Calculated properties

We ran DFT (PBEsol) on Rh2NiGe (space group Fm-3m) and found that its density of states within about 0.4 eV of the Fermi level is 1.143 states/eV per atom, its spin polarisation near the Fermi level is -37.09 % and its largest spin moment on one atom is 0.539 μB.
When Au₃AgSn₂ intermetallic (space group Cmcm) is calculated with HSE06 hybrid DFT, the density of states within about 0.4 eV of the Fermi level is 0.324 states/eV per atom.
We ran r²SCAN+SOC on Pb substituting for Cu in PtCu3 (space group Pm-3m) (1 in 24) and found that its density of states within about 0.4 eV of the Fermi level is 0.332 states/eV per atom.
When a neutral Rh monovacancy (VRh) (site 3 of 3) in Rh₅Sn intermetallic (space group Cmmm) (36-atom cell) is calculated with HSE06 hybrid DFT, the density of states within about 0.4 eV of the Fermi level is 0.765 states/eV per atom.
We ran HSE06 hybrid DFT on a neutral Ru monovacancy (VRu) (site 1 of 3) in Ru₅Rh intermetallic (space group P6̄m2) (54-atom cell) and found that its density of states within about 0.4 eV of the Fermi level is 0.713 states/eV per atom.
When a neutral Ca monovacancy (VCa) (6-fold site) in CaPdNi₂ intermetallic (space group R3̄m) (36-atom cell) is calculated with HSE06 hybrid DFT, the density of states within about 0.4 eV of the Fermi level is 0.259 states/eV per atom, the spin polarisation near the Fermi level is -15.11 %, the net spin moment of the cell is 13.01 μB and the largest spin moment on one atom is 1.030 μB.
We ran DFT (PBEsol) on Zn substituting for Ni in Heusler LiNi2Ge (space group Fm-3m) (1 in 16) and found that its density of states within about 0.4 eV of the Fermi level is 0.551 states/eV per atom.
We ran r2SCAN meta-GGA on the cobalt aluminum silicide Co₂AlSi₂ (space group P3̄m1) and found that its density of states within about 0.4 eV of the Fermi level is 0.318 states/eV per atom.
We ran HSE06 hybrid DFT on ScZrCu4Ga2 (space group P-6m2) and found that its density of states within about 0.4 eV of the Fermi level is 0.323 states/eV per atom.
We ran DFT (PBEsol) on RhNi₃Al₄ intermetallic (space group P4/mmm) and found that its density of states within about 0.4 eV of the Fermi level is 0.469 states/eV per atom.
When Mo substituting for Si in Ta2Si (space group I4/mcm) (1 in 8) is calculated with HSE06 hybrid DFT, the density of states within about 0.4 eV of the Fermi level is 0.509 states/eV per atom.
When Y2Pt3PdGa4 (space group P-4m2) is calculated with r2SCAN meta-GGA, the density of states within about 0.4 eV of the Fermi level is 0.522 states/eV per atom.
When the barium silver arsenide BaAg₄As₂ (space group P4₂/mnm) is calculated with vdW-DF2, the density of states within about 0.4 eV of the Fermi level is 0.237 states/eV per atom.
We ran rMS-RPBEl on the platinum palladium silicide PtPdSi (space group Pnma) and found that its density of states within about 0.4 eV of the Fermi level is 0.183 states/eV per atom.
When a neutral O monovacancy (VO) in radium iridium nickel oxide Ra₂IrNiO₆ (space group Fm3̄m) (30-atom cell) is calculated with DFT (PBEsol), the density of states within about 0.4 eV of the Fermi level is 0.518 states/eV per atom, the spin polarisation near the Fermi level is -33.37 %, the net spin moment of the cell is 12.92 μB and the largest spin moment on one atom is 1.597 μB.
We ran optPBE-vdW on a neutral Sr self-interstitial (Srᵢ) in SrIr₂Zn intermetallic (space group R3̄m) (32-atom cell) and found that its density of states within about 0.4 eV of the Fermi level is 0.697 states/eV per atom.
We ran DFT (PBEsol) on Cu2C3S3 (space group P-1) and found that its density of states within about 0.4 eV of the Fermi level is 0.217 states/eV per atom.
When CaTaNi₆ intermetallic (space group P4/mmm) is calculated with DFT (PBEsol), the density of states within about 0.4 eV of the Fermi level is 0.878 states/eV per atom.
When Al₄AsGa₁₂N₁₃P₂ (space group P3m1) (far pair) is calculated with TM, the density of states within about 0.4 eV of the Fermi level is 0.038 states/eV per atom.
We ran HISS on the aluminum niobium carbide Al₄Nb₃C₆ (space group R3̄m) and found that its density of states within about 0.4 eV of the Fermi level is 0.167 states/eV per atom.
When Pb at the Ni position (PbNi) in B20 NiSi (25% Pb) is calculated with TM, the density of states within about 0.4 eV of the Fermi level is 0.511 states/eV per atom.
When V₅Ni intermetallic (space group Cmmm) is calculated with r2SCAN meta-GGA, the density of states within about 0.4 eV of the Fermi level is 1.155 states/eV per atom.
When Mg at the In position (MgIn) in Ni₃InSn₂ intermetallic (space group P6/mmm) (1 in 6) is calculated with BEEF-vdW, the density of states within about 0.4 eV of the Fermi level is 0.459 states/eV per atom.
We ran HISS on a neutral Se monovacancy (VSe) (site 1 of 3) in ordered HfSe₁.₅Te₀.₅ (space group C2/m) (24-atom cell) and found that its density of states within about 0.4 eV of the Fermi level is 0.226 states/eV per atom.